Relaxed structures from a DFT study of Si in place of Ga at the 180° domain wall on (11-20) in wurtzite GaN

They can include metastable forms and reference structures, such as a clean host or a free molecule. Learned potentials proposed many of the starting structures, and made any amorphous part.

The defect with the wall at one place (Ga119N120Si, charge +1), relaxed in r2SCAN+rVV10:
240
Lattice="10.3488 0 0 0 11.0052 0 0.0009 2.7505 23.9383" pbc="T T T"
N 2.851 3.034 0.842
N 8.027 3.032 0.84
Ga 10.003 3.052 0.846
N 0.263 4.857 0.843
N 5.439 4.857 0.844
N 2.851 8.537 0.844
N 8.026 8.536 0.843
N 0.263 10.361 0.84
N 5.439 10.36 0.843
Ga 4.827 3.052 0.852
Ga 2.24 4.839 0.853
Ga 7.415 4.838 0.853
Ga 4.827 8.555 0.853
Ga 10.002 8.555 0.851
Ga 2.24 10.342 0.851
Ga 7.415 10.341 0.852
N 2.862 0.282 2.413
Ga 4.805 0.281 2.408
N 8.037 0.281 2.413
Ga 9.979 0.28 2.407
N 0.275 2.107 2.41
Ga 2.218 2.108 2.407
N 5.45 2.107 2.412
Ga 7.393 2.107 2.407
N 2.862 5.784 2.414
Ga 4.805 5.783 2.409
N 8.037 5.783 2.414
Ga 9.98 5.783 2.409
N 0.275 7.609 2.413
Ga 2.218 7.611 2.408
N 5.45 7.609 2.413
Ga 7.392 7.609 2.408
N 2.857 3.026 3.999
Ga 4.805 3.031 3.998
N 8.032 3.026 3.999
Ga 9.98 3.031 3.998
N 0.27 4.865 4.003
Ga 2.218 4.859 4
N 5.444 4.864 4.001
Ga 7.393 4.859 4
N 2.857 8.529 4
Ga 4.806 8.534 3.999
N 8.032 8.528 4
Ga 9.979 8.534 3.999
N 0.27 10.367 4
Ga 2.218 10.362 3.999
N 5.444 10.367 4
Ga 7.393 10.362 3.998
N 0.275 2.108 5.588
Ga 2.218 2.108 5.59
N 5.45 2.107 5.586
Ga 7.392 2.107 5.589
N 2.862 5.783 5.589
Ga 4.805 5.783 5.591
N 8.037 5.783 5.588
Ga 9.979 5.783 5.595
N 0.275 7.609 5.588
Ga 2.218 7.61 5.59
N 5.45 7.609 5.586
Ga 7.392 7.609 5.59
N 2.862 11.287 5.587
Ga 4.805 11.286 5.589
N 8.037 11.286 5.586
Ga 9.979 11.286 5.59
Ga 4.828 3.053 7.145
Ga 10.002 3.052 7.148
Ga 2.237 4.84 7.149
Ga 7.416 4.837 7.147
Ga 4.828 8.555 7.144
Ga 10.002 8.554 7.147
Ga 2.239 10.342 7.146
Ga 7.415 10.34 7.145
N 2.85 3.035 7.156
N 8.026 3.032 7.156
N 0.26 4.859 7.168
N 5.44 4.857 7.158
N 2.851 8.537 7.156
N 8.026 8.535 7.157
N 0.262 10.36 7.159
N 5.439 10.359 7.155
Ga 2.92 2.087 8.847
N 4.896 2.106 8.847
Ga 8.093 2.086 8.847
Ga 5.508 5.803 8.849
Ga 2.919 7.591 8.847
N 4.896 7.607 8.847
Ga 8.093 7.59 8.848
N 2.308 11.289 8.848
Ga 5.506 11.306 8.846
N 7.484 11.287 8.848
N 10.07 2.109 8.855
Ga 0.332 5.803 8.863
N 2.307 5.786 8.854
N 7.487 5.783 8.853
N 10.07 7.608 8.853
Ga 0.333 11.308 8.85
Ga 0.361 3.03 10.41
N 2.302 3.032 10.419
Ga 5.532 3.03 10.403
N 7.475 3.031 10.418
Ga 2.948 4.856 10.402
N 4.89 4.858 10.421
Ga 8.117 4.855 10.408
Ga 0.358 8.541 10.402
N 2.3 8.536 10.418
Ga 5.532 8.537 10.401
N 7.474 8.535 10.418
Ga 2.944 10.364 10.403
N 4.887 10.362 10.417
Ga 8.118 10.363 10.404
N 10.062 10.367 10.425
N 10.062 4.858 10.451
Ga 2.948 2.107 11.996
N 4.896 2.113 12.004
Ga 8.117 2.111 11.999
N 10.068 2.128 12.023
Ga 0.366 5.797 12.011
N 2.305 5.781 12.004
Ga 5.531 5.779 12.003
N 7.49 5.773 12.014
Ga 2.954 7.615 11.992
N 4.9 7.613 12.001
Ga 8.114 7.613 11.995
N 10.063 7.613 12.002
Ga 0.357 11.283 12.009
N 2.304 11.281 12.005
Ga 5.534 11.282 11.998
N 7.484 11.281 12.005
Ga 0.367 3.025 13.607
N 2.306 3.029 13.592
Ga 5.53 3.032 13.586
N 7.491 3.042 13.59
Ga 2.923 4.858 13.577
N 4.867 4.867 13.597
Ga 8.116 4.871 13.601
Ga 0.367 8.512 13.574
N 2.305 8.526 13.586
Ga 5.53 8.525 13.588
N 7.491 8.521 13.599
N 10.069 10.337 13.602
Ga 2.949 10.365 13.584
N 4.898 10.358 13.588
Ga 8.117 10.362 13.587
N 10.119 4.937 13.723
Ga 2.955 2.105 15.175
N 4.902 2.111 15.174
Ga 8.114 2.108 15.174
N 10.066 2.104 15.174
Si 0.358 5.778 15.175
N 2.144 5.779 15.174
Ga 5.519 5.778 15.175
N 7.462 5.779 15.174
N 10.119 7.457 15.174
Ga 2.924 7.619 15.174
N 4.868 7.601 15.174
Ga 8.116 7.593 15.174
Ga 0.364 11.272 15.175
N 2.311 11.281 15.174
Ga 5.534 11.279 15.174
N 7.483 11.282 15.174
N 10.119 4.937 16.626
Ga 0.368 3.027 16.741
Ga 8.116 4.872 16.747
N 7.491 8.521 16.749
N 10.07 10.337 16.747
N 2.306 3.029 16.756
Ga 5.531 3.032 16.762
N 7.492 3.042 16.758
Ga 2.924 4.858 16.769
N 4.867 4.866 16.751
Ga 0.367 8.511 16.772
N 2.306 8.526 16.761
Ga 5.531 8.525 16.76
Ga 2.95 10.365 16.764
N 4.898 10.359 16.76
Ga 8.118 10.361 16.76
N 4.897 2.112 18.344
N 10.069 2.127 18.324
Ga 0.366 5.796 18.341
N 2.305 5.782 18.345
Ga 5.53 5.777 18.348
N 7.49 5.774 18.334
N 4.9 7.612 18.347
N 10.063 7.612 18.346
Ga 0.357 11.281 18.341
N 2.305 11.282 18.344
N 7.485 11.282 18.343
Ga 2.948 2.109 18.354
Ga 8.116 2.112 18.352
Ga 2.953 7.616 18.358
Ga 8.113 7.615 18.356
Ga 5.534 11.28 18.352
Ga 0.361 3.027 19.932
N 2.308 3.027 19.933
Ga 5.532 3.027 19.94
N 7.481 3.025 19.934
Ga 2.948 4.859 19.94
N 4.896 4.863 19.931
Ga 8.116 4.857 19.935
N 10.068 4.862 19.901
Ga 0.358 8.538 19.94
N 2.306 8.53 19.935
Ga 5.532 8.534 19.942
N 7.48 8.53 19.934
Ga 2.945 10.366 19.94
N 4.893 10.367 19.935
Ga 8.119 10.365 19.939
N 10.068 10.372 19.927
Ga 0.356 5.783 21.519
N 2.299 5.783 21.516
Ga 5.532 5.783 21.531
N 7.476 5.782 21.514
Ga 2.945 7.61 21.534
N 4.887 7.609 21.521
Ga 8.119 7.61 21.533
N 10.062 7.609 21.515
Ga 0.358 11.287 21.531
N 2.3 11.286 21.521
Ga 5.531 11.285 21.534
N 7.474 11.285 21.52
Ga 2.945 13.112 21.534
N 4.887 13.112 21.521
Ga 8.119 13.111 21.533
N 10.062 13.115 21.513
N 2.309 3.034 23.089
N 7.484 3.033 23.089
Ga 0.333 3.052 23.085
Ga 5.507 3.052 23.089
Ga 2.919 4.839 23.087
Ga 8.094 4.838 23.085
N 4.896 4.857 23.087
N 10.07 4.858 23.077
N 2.309 8.536 23.09
N 7.484 8.535 23.089
Ga 0.333 8.554 23.087
Ga 5.508 8.554 23.09
Ga 2.92 10.341 23.089
Ga 8.094 10.34 23.088
N 4.896 10.358 23.09
N 10.071 10.359 23.086

The defect with the wall at one place (Ga119N120Si, charge +1), relaxed in r2SCAN+rVV10:
240
Lattice="10.3488 0 0 0 11.0052 0 0.0009 2.7505 23.9383" pbc="T T T"
N 2.86 3.033 0.854
N 8.036 3.035 0.854
Ga 4.837 3.053 0.853
Ga 10.011 3.055 0.856
Ga 2.251 4.838 0.853
Ga 7.423 4.839 0.853
N 0.274 4.861 0.861
N 5.447 4.858 0.853
N 2.857 8.535 0.859
N 8.037 8.537 0.86
Ga 4.835 8.555 0.855
Ga 10.012 8.555 0.869
Ga 2.25 10.341 0.854
Ga 7.424 10.342 0.853
N 0.274 10.36 0.86
N 5.447 10.359 0.853
N 2.869 0.282 2.424
Ga 4.812 0.283 2.406
N 8.044 0.283 2.424
Ga 9.985 0.288 2.408
N 0.282 2.114 2.431
Ga 2.225 2.11 2.41
N 5.457 2.109 2.422
Ga 7.399 2.11 2.409
N 2.869 5.783 2.424
Ga 4.811 5.782 2.409
N 8.042 5.784 2.425
Ga 9.982 5.782 2.417
Ga 2.227 7.607 2.414
N 5.454 7.61 2.427
Ga 7.395 7.608 2.409
N 0.281 7.609 2.458
N 2.859 3.028 4.011
Ga 4.81 3.029 4.004
N 8.039 3.028 4.01
Ga 9.987 3.03 4.016
N 0.275 4.88 4.029
Ga 2.227 4.863 4.005
N 5.447 4.865 4.01
Ga 7.396 4.859 4.003
N 2.854 8.525 4.02
Ga 4.814 8.53 4.008
N 8.039 8.533 4.01
Ga 9.977 8.55 4.016
N 0.281 10.365 4.008
Ga 2.23 10.365 4.001
N 5.444 10.364 4.006
Ga 7.391 10.367 3.998
N 0.275 2.083 5.607
Ga 2.227 2.108 5.593
N 5.446 2.105 5.594
Ga 7.395 2.112 5.59
N 2.853 5.794 5.596
Ga 4.814 5.784 5.591
N 8.038 5.781 5.597
Ga 9.977 5.779 5.612
Ga 2.228 7.623 5.606
N 5.477 7.618 5.602
Ga 7.421 7.61 5.584
N 2.853 11.273 5.605
Ga 4.814 11.277 5.593
N 8.039 11.278 5.592
Ga 9.978 11.263 5.581
N 0.225 7.689 5.728
N 2.862 3.029 7.18
Ga 4.81 3.025 7.18
N 8.033 3.027 7.18
Ga 9.98 3.019 7.18
N 0.279 4.856 7.179
Ga 2.229 4.86 7.18
N 5.443 4.862 7.179
Ga 7.389 4.857 7.18
N 2.881 8.53 7.18
Ga 4.825 8.53 7.179
N 8.2 8.53 7.18
Si 9.986 8.529 7.18
N 0.225 10.208 7.18
Ga 2.228 10.345 7.18
N 5.477 10.352 7.18
Ga 7.421 10.371 7.18
N 0.225 7.688 8.63
Ga 9.977 5.777 8.746
N 0.275 2.083 8.752
Ga 2.227 2.108 8.765
N 5.446 2.105 8.765
Ga 7.395 2.111 8.769
N 2.853 5.794 8.763
Ga 4.813 5.784 8.767
N 8.038 5.781 8.761
Ga 2.228 7.623 8.752
N 5.477 7.618 8.756
Ga 7.421 7.609 8.775
N 2.853 11.273 8.754
Ga 4.814 11.277 8.765
N 8.039 11.278 8.767
Ga 9.978 11.263 8.778
N 2.859 3.029 10.348
N 8.039 3.029 10.349
Ga 9.988 3.027 10.346
N 0.275 4.879 10.329
N 5.447 4.864 10.348
N 2.854 8.525 10.338
N 8.039 8.534 10.349
Ga 9.979 8.546 10.345
Ga 4.811 3.027 10.357
Ga 2.228 4.864 10.356
Ga 7.396 4.861 10.359
Ga 4.815 8.529 10.353
N 0.281 10.364 10.351
Ga 2.231 10.366 10.36
N 5.445 10.363 10.352
Ga 7.392 10.368 10.364
N 0.277 2.119 11.932
Ga 2.226 2.112 11.944
N 5.451 2.114 11.94
Ga 7.4 2.112 11.945
N 2.864 5.777 11.939
Ga 4.812 5.779 11.945
N 8.037 5.778 11.938
Ga 9.984 5.779 11.937
N 0.277 7.614 11.906
Ga 2.228 7.609 11.94
N 5.449 7.615 11.936
Ga 7.397 7.61 11.945
N 2.864 11.282 11.939
Ga 4.813 11.286 11.947
N 8.039 11.282 11.939
Ga 9.987 11.29 11.945
N 2.87 3.032 13.525
Ga 4.813 3.032 13.539
N 8.045 3.033 13.525
Ga 9.987 3.034 13.536
N 0.283 4.861 13.518
Ga 2.226 4.858 13.538
N 5.458 4.859 13.525
Ga 7.4 4.858 13.539
N 2.869 8.534 13.519
Ga 4.812 8.535 13.537
N 8.046 8.535 13.52
Ga 9.988 8.535 13.524
N 0.283 10.361 13.52
Ga 2.226 10.362 13.538
N 5.458 10.361 13.526
Ga 7.4 10.362 13.539
N 0.274 2.106 15.091
Ga 2.251 2.087 15.093
N 5.448 2.105 15.095
Ga 7.425 2.087 15.094
N 2.861 5.785 15.094
Ga 4.838 5.804 15.094
N 8.036 5.786 15.094
Ga 10.012 5.804 15.09
N 0.275 7.61 15.082
Ga 2.251 7.589 15.09
N 5.449 7.609 15.092
Ga 7.426 7.591 15.092
N 2.861 11.286 15.094
Ga 4.838 11.306 15.095
N 8.036 11.288 15.095
Ga 10.012 11.306 15.092
N 2.318 3.033 16.787
N 7.493 3.034 16.787
Ga 0.342 3.052 16.794
Ga 5.516 3.052 16.796
Ga 2.929 4.838 16.795
Ga 8.104 4.839 16.795
N 4.905 4.857 16.787
N 10.081 4.858 16.784
N 2.317 8.535 16.784
N 7.493 8.537 16.786
Ga 0.341 8.554 16.79
Ga 5.517 8.555 16.795
Ga 2.929 10.34 16.796
Ga 8.104 10.341 16.796
N 4.905 10.359 16.788
N 10.08 10.36 16.786
Ga 8.126 2.108 18.352
Ga 0.364 5.783 18.351
N 2.307 5.783 18.356
Ga 5.539 5.783 18.352
N 7.482 5.784 18.356
Ga 2.951 7.61 18.35
N 4.894 7.61 18.356
Ga 8.126 7.61 18.351
N 10.069 7.61 18.354
Ga 0.364 11.285 18.353
N 2.307 11.285 18.357
Ga 5.539 11.286 18.353
N 7.482 11.286 18.358
Ga 2.951 13.112 18.352
N 4.894 13.112 18.357
N 10.069 13.112 18.356
Ga 0.364 3.031 19.943
N 2.312 3.025 19.944
Ga 5.539 3.031 19.943
N 7.487 3.026 19.944
Ga 2.952 4.859 19.942
N 4.9 4.864 19.943
Ga 8.126 4.859 19.942
N 10.074 4.865 19.944
Ga 0.364 8.534 19.942
N 2.312 8.528 19.943
Ga 5.538 8.534 19.942
N 7.487 8.529 19.943
Ga 2.951 10.361 19.944
N 4.9 10.367 19.945
Ga 8.126 10.362 19.944
N 10.074 10.367 19.947
Ga 0.365 5.783 21.534
N 2.307 5.783 21.53
Ga 5.539 5.783 21.533
N 7.482 5.784 21.531
Ga 2.952 7.609 21.533
N 4.894 7.61 21.53
Ga 8.126 7.611 21.534
N 10.069 7.61 21.532
Ga 0.365 11.285 21.539
N 2.307 11.285 21.532
Ga 5.539 11.285 21.535
N 7.483 11.286 21.534
Ga 2.952 13.112 21.534
N 4.894 13.112 21.53
Ga 8.126 13.113 21.534
N 10.069 13.112 21.532
N 2.318 3.032 23.101
N 7.494 3.034 23.101
Ga 0.342 3.051 23.092
Ga 5.517 3.052 23.089
Ga 2.929 4.837 23.089
Ga 8.105 4.839 23.09
N 4.905 4.857 23.099
N 10.082 4.857 23.103
N 2.318 8.534 23.1
N 7.494 8.538 23.101
Ga 0.342 8.554 23.092
Ga 5.517 8.555 23.089
Ga 2.929 10.339 23.092
Ga 8.107 10.342 23.093
N 4.905 10.36 23.102
N 10.084 10.361 23.112

The defect with the wall at one place (Ga119N120Si, charge +1), relaxed in r2SCAN+rVV10:
240
Lattice="10.3488 0 0 0 11.0052 0 0.0009 2.7505 23.9383" pbc="T T T"
N 2.853 3.033 0.847
N 8.028 3.033 0.846
N 0.266 4.856 0.846
N 5.441 4.856 0.846
N 2.853 8.536 0.846
N 8.029 8.535 0.845
Ga 4.83 8.554 0.85
Ga 10.005 8.554 0.85
N 0.266 10.359 0.85
N 5.441 10.359 0.847
Ga 4.83 3.052 0.851
Ga 10.004 3.051 0.851
Ga 2.242 4.838 0.851
Ga 7.417 4.838 0.85
Ga 2.243 10.341 0.852
Ga 7.418 10.34 0.852
N 2.864 0.28 2.418
Ga 4.807 0.28 2.408
N 8.039 0.28 2.417
Ga 9.982 0.279 2.412
N 0.277 2.106 2.418
Ga 2.22 2.107 2.407
N 5.452 2.106 2.415
Ga 7.394 2.106 2.407
N 2.864 5.783 2.416
Ga 4.807 5.782 2.406
N 8.039 5.783 2.415
Ga 9.982 5.782 2.407
N 0.277 7.61 2.417
Ga 2.22 7.61 2.407
N 5.452 7.609 2.415
Ga 7.394 7.609 2.406
N 2.859 3.025 4.003
Ga 4.807 3.031 3.996
N 8.034 3.024 4.003
Ga 9.982 3.03 3.999
N 0.272 4.864 4.005
Ga 2.22 4.859 3.998
N 5.446 4.864 4.002
Ga 7.394 4.858 3.996
N 2.859 8.529 4.003
Ga 4.807 8.533 3.996
N 8.033 8.528 4.002
Ga 9.981 8.534 3.999
N 0.272 10.367 4.014
Ga 2.22 10.361 4
N 5.446 10.367 4.005
Ga 7.394 10.361 3.999
N 0.277 2.107 5.594
Ga 2.22 2.109 5.59
N 5.451 2.105 5.587
Ga 7.392 2.106 5.587
N 2.863 5.784 5.59
Ga 4.806 5.783 5.588
N 8.039 5.782 5.587
Ga 9.981 5.784 5.59
N 0.278 7.611 5.593
Ga 2.221 7.61 5.589
N 5.451 7.609 5.588
Ga 7.393 7.607 5.586
N 2.861 11.285 5.595
Ga 4.806 11.285 5.591
N 8.039 11.284 5.593
Ga 9.98 11.286 5.601
Ga 4.833 3.055 7.141
Ga 9.999 3.057 7.144
Ga 2.239 4.841 7.147
Ga 7.416 4.84 7.144
Ga 10.001 8.549 7.15
Ga 4.83 8.553 7.144
Ga 2.238 10.339 7.147
Ga 7.417 10.335 7.145
N 2.854 3.037 7.158
N 8.023 3.033 7.158
N 0.26 4.863 7.166
N 5.441 4.859 7.156
N 2.852 8.537 7.159
N 8.027 8.53 7.157
N 0.255 10.359 7.188
N 5.442 10.359 7.161
Ga 2.932 2.09 8.843
N 4.907 2.103 8.845
Ga 8.086 2.086 8.843
N 10.063 2.103 8.85
Ga 5.509 5.802 8.848
Ga 2.922 7.588 8.847
N 4.9 7.609 8.85
Ga 8.089 7.59 8.849
Ga 0.331 5.804 8.861
N 2.305 5.787 8.852
N 7.489 5.783 8.85
N 10.069 7.625 8.87
Ga 0.343 11.322 8.862
N 2.307 11.293 8.852
Ga 5.508 11.301 8.851
N 7.499 11.276 8.856
Ga 0.367 3.013 10.395
N 2.299 3.028 10.413
Ga 5.53 3.026 10.407
N 7.483 3.021 10.425
N 10.062 4.831 10.427
Ga 2.949 4.859 10.404
N 4.89 4.851 10.413
Ga 8.117 4.854 10.407
Ga 0.366 8.534 10.427
N 2.299 8.536 10.418
Ga 5.53 8.538 10.405
N 7.483 8.548 10.416
Ga 2.924 10.356 10.398
N 4.861 10.364 10.422
Ga 8.117 10.368 10.421
N 10.114 10.435 10.551
N 10.118 1.953 11.997
Ga 2.923 2.116 11.999
N 4.866 2.098 11.996
Ga 8.115 2.088 11.998
Ga 0.363 5.771 11.999
N 2.309 5.777 11.997
Ga 5.533 5.777 11.998
N 7.481 5.778 11.996
Ga 2.954 7.606 11.999
N 4.9 7.614 11.996
Ga 8.114 7.607 11.999
N 10.064 7.607 11.997
Si 0.357 11.281 12.001
N 2.143 11.28 11.998
Ga 5.518 11.282 11.998
N 7.461 11.279 11.996
N 10.118 10.439 13.45
Ga 0.366 3.008 13.595
N 2.305 3.023 13.585
Ga 5.529 3.022 13.582
N 7.49 3.017 13.571
N 10.068 4.833 13.569
Ga 2.949 4.862 13.586
N 4.897 4.855 13.582
Ga 8.116 4.859 13.582
Ga 0.366 8.529 13.565
N 2.305 8.531 13.579
Ga 5.53 8.534 13.584
N 7.49 8.544 13.581
Ga 2.923 10.36 13.593
N 4.867 10.368 13.573
Ga 8.114 10.373 13.569
N 10.069 7.629 15.148
Ga 2.953 2.113 15.181
N 4.9 2.109 15.17
Ga 8.113 2.111 15.178
N 10.063 2.109 15.169
Ga 0.357 5.778 15.164
N 2.305 5.779 15.167
Ga 5.533 5.777 15.174
N 7.485 5.779 15.165
Ga 2.948 7.61 15.177
N 4.897 7.614 15.166
Ga 8.116 7.614 15.174
Ga 0.366 11.298 15.165
N 2.305 11.284 15.168
Ga 5.529 11.279 15.17
N 7.49 11.276 15.157
N 10.068 4.868 16.75
N 10.068 10.363 16.724
Ga 0.358 3.034 16.765
N 2.306 3.028 16.757
Ga 5.531 3.03 16.767
N 7.481 3.028 16.756
Ga 2.944 4.864 16.764
N 4.894 4.863 16.757
Ga 8.118 4.864 16.764
Ga 0.36 8.527 16.757
N 2.308 8.529 16.755
Ga 5.532 8.528 16.764
N 7.481 8.528 16.756
Ga 2.947 10.362 16.766
N 4.896 10.364 16.753
Ga 8.116 10.36 16.759
N 4.893 2.11 18.347
N 10.067 2.11 18.342
N 2.305 5.779 18.347
N 7.48 5.778 18.346
N 4.892 7.613 18.347
N 10.067 7.615 18.339
Ga 0.355 11.281 18.34
N 2.304 11.28 18.342
N 7.482 11.28 18.34
Ga 2.943 2.111 18.355
Ga 8.117 2.111 18.353
Ga 0.356 5.78 18.351
Ga 5.53 5.779 18.354
Ga 2.944 7.612 18.354
Ga 8.117 7.612 18.353
Ga 5.531 11.281 18.352
Ga 0.356 3.028 19.938
N 2.304 3.026 19.937
Ga 5.53 3.029 19.94
N 7.479 3.025 19.936
Ga 2.943 4.86 19.939
N 4.892 4.862 19.937
Ga 8.118 4.859 19.939
N 10.067 4.863 19.933
Ga 0.357 8.532 19.935
N 2.305 8.529 19.936
Ga 5.53 8.531 19.939
N 7.479 8.529 19.936
Ga 2.943 10.362 19.937
N 4.892 10.366 19.934
Ga 8.118 10.362 19.936
N 10.067 10.366 19.924
Ga 0.357 5.782 21.531
N 2.299 5.782 21.523
Ga 5.532 5.782 21.532
N 7.474 5.782 21.523
Ga 2.944 7.609 21.532
N 4.887 7.608 21.522
Ga 8.119 7.609 21.532
N 10.061 7.609 21.519
Ga 0.357 11.285 21.527
N 2.299 11.285 21.521
Ga 5.532 11.285 21.531
N 7.474 11.285 21.52
Ga 2.944 13.111 21.533
N 4.887 13.111 21.523
Ga 8.119 13.111 21.532
N 10.061 13.111 21.522
Ga 0.334 3.05 23.088
N 2.31 3.032 23.093
N 7.485 3.032 23.092
Ga 5.509 3.051 23.088
Ga 2.921 4.837 23.087
Ga 8.096 4.837 23.087
N 4.897 4.855 23.092
N 10.072 4.855 23.091
N 2.31 8.535 23.092
N 7.485 8.535 23.091
Ga 0.334 8.553 23.086
Ga 5.509 8.553 23.087
Ga 2.921 10.34 23.087
Ga 8.096 10.34 23.086
N 4.897 10.358 23.091
N 10.072 10.359 23.088

The defect with the wall at one place (Ga119N120Si, charge +1), relaxed in r2SCAN+rVV10:
240
Lattice="10.3488 0 0 0 11.0052 0 0.0009 2.7505 23.9383" pbc="T T T"
N 2.855 3.034 0.846
N 8.03 3.033 0.847
N 0.268 4.856 0.846
N 5.443 4.856 0.846
N 2.855 8.536 0.846
N 8.03 8.536 0.846
N 0.268 10.359 0.85
N 5.443 10.358 0.848
Ga 4.832 3.051 0.851
Ga 10.006 3.051 0.851
Ga 2.244 4.838 0.851
Ga 7.419 4.838 0.852
Ga 4.832 8.554 0.851
Ga 10.006 8.554 0.85
Ga 2.244 10.341 0.852
Ga 7.419 10.34 0.853
N 2.867 0.28 2.417
Ga 4.81 0.28 2.408
N 8.041 0.279 2.419
Ga 9.984 0.28 2.411
N 0.28 2.106 2.417
Ga 2.222 2.107 2.406
N 5.454 2.106 2.416
Ga 7.397 2.106 2.407
N 2.867 5.783 2.415
Ga 4.809 5.782 2.406
N 8.041 5.783 2.416
Ga 9.984 5.783 2.407
N 0.279 7.61 2.417
Ga 2.222 7.609 2.406
N 5.454 7.609 2.416
Ga 7.396 7.609 2.406
N 2.863 3.027 4.002
Ga 4.812 3.029 4
N 8.037 3.025 4.003
Ga 9.986 3.028 4.001
N 0.275 4.863 4.005
Ga 2.224 4.861 4
N 5.45 4.862 4.002
Ga 7.398 4.86 4.001
N 2.862 8.53 4.002
Ga 4.811 8.531 4
N 8.037 8.528 4.003
Ga 9.985 8.531 4.003
N 0.275 10.366 4.012
Ga 2.225 10.363 4.002
N 5.45 10.365 4.005
Ga 7.399 10.362 4.004
N 0.276 2.112 5.596
Ga 2.226 2.11 5.582
N 5.45 2.11 5.592
Ga 7.398 2.108 5.584
N 2.862 5.779 5.592
Ga 4.811 5.779 5.583
N 8.036 5.776 5.594
Ga 9.985 5.781 5.585
N 0.275 7.616 5.598
Ga 2.225 7.612 5.583
N 5.448 7.614 5.593
Ga 7.396 7.609 5.582
N 2.862 11.28 5.596
Ga 4.813 11.282 5.587
N 8.037 11.279 5.601
Ga 9.986 11.283 5.595
N 2.871 3.036 7.176
Ga 4.814 3.031 7.178
N 8.041 3.028 7.182
Ga 9.982 3.038 7.175
N 0.28 4.864 7.185
Ga 2.223 4.863 7.178
N 5.454 4.858 7.179
Ga 7.396 4.857 7.18
N 2.865 8.535 7.182
Ga 4.809 8.532 7.18
N 8.039 8.531 7.178
Ga 9.979 8.53 7.181
N 0.278 10.357 7.205
Ga 2.222 10.359 7.177
N 5.456 10.36 7.187
Ga 7.399 10.355 7.184
N 0.269 2.108 8.743
Ga 2.247 2.095 8.725
N 5.449 2.097 8.745
Ga 7.424 2.08 8.735
N 2.851 5.789 8.748
Ga 4.83 5.802 8.734
Ga 10.003 5.799 8.747
Ga 2.236 7.592 8.736
N 5.443 7.607 8.749
Ga 7.417 7.587 8.733
N 2.844 11.293 8.748
Ga 4.82 11.304 8.736
Ga 10.015 11.319 8.75
N 8.029 5.782 8.752
N 0.252 7.621 8.767
N 8.054 11.275 8.762
Ga 0.339 3.031 10.434
N 2.306 3.032 10.435
Ga 5.505 3.041 10.438
N 7.496 3.018 10.443
Ga 2.923 4.839 10.436
N 4.899 4.847 10.432
Ga 8.087 4.832 10.44
N 10.065 4.826 10.449
N 2.3 8.541 10.441
N 7.496 8.548 10.431
Ga 5.504 8.557 10.436
Ga 2.892 10.342 10.428
Ga 8.083 10.349 10.449
N 4.862 10.359 10.446
Ga 0.336 8.56 10.459
N 10.117 10.436 10.561
N 10.11 1.951 11.997
Ga 2.922 2.114 11.995
N 4.859 2.093 11.999
Ga 8.115 2.086 11.995
Ga 0.36 5.774 11.991
N 2.3 5.784 11.999
Ga 5.529 5.778 11.992
N 7.471 5.783 11.999
Ga 2.951 7.606 11.992
N 4.891 7.608 11.998
Ga 8.111 7.605 11.992
N 10.054 7.603 11.999
Si 0.354 11.281 11.992
N 2.137 11.288 11.998
Ga 5.514 11.283 11.993
N 7.453 11.284 11.998
N 10.116 10.441 13.449
Ga 0.364 3.011 13.598
N 2.303 3.023 13.584
Ga 5.528 3.023 13.584
N 7.488 3.017 13.572
N 10.066 4.836 13.569
Ga 2.946 4.861 13.588
N 4.894 4.856 13.582
Ga 8.115 4.857 13.584
Ga 0.364 8.531 13.566
N 2.303 8.531 13.579
Ga 5.528 8.535 13.586
N 7.488 8.543 13.579
Ga 2.923 10.359 13.595
N 4.866 10.369 13.575
Ga 8.113 10.371 13.57
N 10.066 7.63 15.147
Ga 2.951 2.114 15.18
N 4.898 2.109 15.17
Ga 8.111 2.112 15.178
N 10.061 2.11 15.169
Ga 0.354 5.779 15.162
N 2.303 5.78 15.166
Ga 5.531 5.777 15.173
N 7.482 5.779 15.165
Ga 2.945 7.611 15.175
N 4.894 7.614 15.166
Ga 8.114 7.615 15.172
Ga 0.364 11.298 15.163
N 2.303 11.285 15.167
Ga 5.528 11.279 15.17
N 7.488 11.276 15.156
N 10.066 4.869 16.75
N 10.067 10.364 16.724
Ga 0.356 3.034 16.765
N 2.305 3.028 16.757
Ga 5.53 3.03 16.767
N 7.479 3.029 16.757
Ga 2.943 4.864 16.764
N 4.892 4.863 16.757
Ga 8.116 4.864 16.763
Ga 0.359 8.528 16.757
N 2.306 8.53 16.755
Ga 5.53 8.528 16.764
N 7.48 8.528 16.756
Ga 2.946 10.362 16.765
N 4.895 10.364 16.753
Ga 8.115 10.361 16.759
N 4.891 2.11 18.347
N 10.066 2.111 18.342
N 2.304 5.779 18.346
N 7.479 5.779 18.346
N 4.891 7.613 18.346
N 10.066 7.616 18.339
Ga 0.354 11.281 18.34
N 2.303 11.281 18.342
N 7.481 11.281 18.34
Ga 2.942 2.111 18.355
Ga 8.116 2.111 18.353
Ga 0.355 5.78 18.351
Ga 5.529 5.779 18.354
Ga 2.942 7.613 18.354
Ga 8.116 7.613 18.353
Ga 5.53 11.281 18.352
Ga 0.356 3.029 19.938
N 2.304 3.026 19.937
Ga 5.53 3.029 19.94
N 7.479 3.026 19.937
Ga 2.943 4.86 19.939
N 4.891 4.862 19.937
Ga 8.117 4.86 19.939
N 10.066 4.863 19.933
Ga 0.356 8.532 19.935
N 2.304 8.529 19.936
Ga 5.53 8.531 19.939
N 7.479 8.529 19.936
Ga 2.943 10.363 19.937
N 4.892 10.366 19.935
Ga 8.117 10.362 19.936
N 10.066 10.366 19.925
Ga 0.357 5.782 21.531
N 2.299 5.783 21.523
Ga 5.531 5.782 21.532
N 7.474 5.782 21.523
Ga 2.944 7.609 21.532
N 4.887 7.609 21.523
Ga 8.119 7.609 21.532
N 10.061 7.609 21.52
Ga 0.357 11.285 21.527
N 2.299 11.285 21.521
Ga 5.531 11.285 21.532
N 7.474 11.285 21.52
Ga 2.944 13.111 21.533
N 4.887 13.111 21.524
Ga 8.119 13.111 21.533
N 10.061 13.111 21.522
Ga 0.334 3.05 23.088
N 2.31 3.033 23.093
N 7.486 3.032 23.093
Ga 5.51 3.05 23.089
Ga 2.922 4.838 23.087
Ga 8.096 4.838 23.088
N 4.898 4.855 23.092
N 10.073 4.855 23.091
N 2.311 8.536 23.092
N 7.486 8.535 23.092
Ga 0.335 8.553 23.086
Ga 5.509 8.553 23.087
Ga 2.921 10.34 23.087
Ga 8.096 10.34 23.086
N 4.898 10.358 23.091
N 10.073 10.359 23.088
